{"compound": "tetragonal CsAgC2 (cesium silver carbide)", "space_group": "P4_2/mmc", "method": "r2SCAN meta-GGA", "formation energy [eV/atom]": 0.25}
{"compound": "YZr7", "space_group": "Immm", "method": "GGA-PBEsol", "formation energy [eV/atom]": 0.02}
{"compound": "rhombohedral Al1 As1 Ga3 Sb3", "space_group": "R3m", "method": "r²SCAN+D4", "remark": "doubtful: it includes the strain energy of another functional's geometry", "formation energy [eV/atom]": -0.25}
{"compound": "monoclinic Co3PtCu4 intermetallic", "space_group": "P2/m", "method": "PET-OMat-S (machine-learned potential)", "formation energy [eV/atom]": 0.07}
{"compound": "monoclinic Ba2 Br1 C2", "space_group": "C2/c", "method": "SevenNet-0 (machine-learned potential)", "remark": "doubtful: it relaxed to a cell whose proportions differ from the given one's by over 8%", "formation energy [eV/atom]": -0.94}
{"compound": "CaYPTe", "space_group": "R3m", "method": "SG4", "formation energy [eV/atom]": -1.51}
{"compound": "BaPbSn2O6", "space_group": "Pmm2", "method": "SevenNet-l3i5 (machine-learned potential)", "formation energy [eV/atom]": -1.77}
{"compound": "orthorhombic Fe5Ga3 intermetallic", "space_group": "Cmmm", "method": "PET-OMat-S (machine-learned potential)", "remark": "doubtful: it relaxed to a cell whose proportions differ from the given one's by over 8%", "formation energy [eV/atom]": -0.07}
{"compound": "rhombohedral Pt4Ni3 intermetallic", "space_group": "R3", "system": "spins ferromagnetic", "method": "HSE06 hybrid DFT", "formation energy [eV/atom]": -0.29}
{"compound": "trigonal BaSrRu2O6 (barium strontium ruthenium oxide)", "space_group": "P3m1", "method": "SevenNet-0 (machine-learned potential)", "formation energy [eV/atom]": -1.78}
{"compound": "tetragonal Au1 Br4 Cl2 Cu1 Rb2", "space_group": "I4/mmm", "method": "GGA-PBEsol", "formation energy [eV/atom]": -1.07}
{"compound": "tetragonal Hg1 Se1 Te1 Zn1", "space_group": "P-4m2", "method": "GGA-PBEsol", "formation energy [eV/atom]": -0.33}
{"compound": "rhombohedral AuCuCl6 (gold copper chloride)", "space_group": "R-3", "method": "r2SCAN meta-GGA", "formation energy [eV/atom]": -0.35}
{"compound": "orthorhombic As4 B2 In3 Sb1", "space_group": "Imm2", "method": "MACE-MPA-0 (machine-learned potential)", "formation energy [eV/atom]": 0.14}
{"compound": "tetragonal FeCoPt6 intermetallic", "space_group": "I4/mmm", "method": "SevenNet-0 (machine-learned potential)", "formation energy [eV/atom]": 0.02}
{"compound": "rhombohedral Cd1 Se2 Sn3 Te2", "space_group": "R3m", "method": "mBEEF", "remark": "doubtful: it includes the strain energy of another functional's geometry", "formation energy [eV/atom]": -0.29}
{"compound": "monoclinic As1 Br5 Sr4", "space_group": "C2/m", "method": "PET-MAD-S 1.6 (machine-learned potential)", "formation energy [eV/atom]": -2.31}
{"compound": "orthorhombic CaIrIn2 intermetallic", "space_group": "Cmcm", "method": "GGA-PBEsol", "formation energy [eV/atom]": -0.45}
{"compound": "hexagonal Mo3NbSe8 (molybdenum niobium selenide)", "space_group": "P-6m2", "method": "rMS-RPBEl", "remark": "doubtful: it includes the strain energy of another functional's geometry", "formation energy [eV/atom]": -0.61}
{"compound": "hexagonal MgAuAs (magnesium gold arsenide)", "space_group": "P6_3/mmc", "method": "HSE06 hybrid DFT", "remark": "doubtful: it includes the strain energy of another functional's geometry", "formation energy [eV/atom]": -0.28}
{"compound": "tetragonal Hf8Ru3Pt intermetallic", "space_group": "P4/mmm", "method": "r2SCAN meta-GGA", "formation energy [eV/atom]": -0.57}
{"compound": "monoclinic Ca3In2As4 (calcium indium arsenide)", "space_group": "C2/m", "method": "GGA-PBEsol", "formation energy [eV/atom]": -0.76}
{"compound": "tetragonal Co4PtPd2Ni3 intermetallic", "space_group": "P4mm", "method": "MACE-MPA-0 (machine-learned potential)", "formation energy [eV/atom]": 0.04}
{"compound": "rhombohedral C3 N1 Nb6", "space_group": "R3", "method": "r2SCAN meta-GGA", "formation energy [eV/atom]": -0.80}
{"compound": "orthorhombic Ge1 O1", "space_group": "Pmma", "method": "MACE-MPA-0 (machine-learned potential)", "remark": "doubtful: it includes the strain energy of another functional's geometry", "formation energy [eV/atom]": -1.07, "experimental value": "Ge1 O1 (phase not stated): formation enthalpy -261.9 kJ/mol, or -1.357 eV/atom (298 K)"}
{"compound": "monoclinic Pt3S4 (platinum sulfide)", "space_group": "C2/m", "method": "DFT-LDA", "remark": "doubtful: it includes the strain energy of another functional's geometry", "formation energy [eV/atom]": -0.31}
{"compound": "Rb2NaCoH6", "space_group": "P-3m1", "method": "SevenNet-0 (machine-learned potential)", "formation energy [eV/atom]": -0.21}
{"compound": "trigonal SrIrRhO6 (strontium iridium rhodium oxide)", "space_group": "P-31m", "method": "SevenNet-l3i5 (machine-learned potential)", "formation energy [eV/atom]": -1.23}
{"compound": "orthorhombic Cr3AlB4 (chromium aluminum boride)", "space_group": "Pmmm", "method": "r2SCAN meta-GGA", "remark": "doubtful: it includes the strain energy of another functional's geometry", "formation energy [eV/atom]": -0.35}
{"compound": "orthorhombic TaTi2C (tantalum titanium carbide)", "space_group": "Cmmm", "method": "GGA-PBEsol", "formation energy [eV/atom]": -0.44}
{"compound": "Ir2AgRh3Ni2Al8", "space_group": "Amm2", "method": "optB88-vdW", "remark": "doubtful: it includes the strain energy of another functional's geometry", "formation energy [eV/atom]": -0.74}
{"compound": "triclinic C16H4Cl4P4", "space_group": "P-1", "method": "DFT-LDA", "remark": "doubtful: it includes the strain energy of another functional's geometry", "formation energy [eV/atom]": 0.23}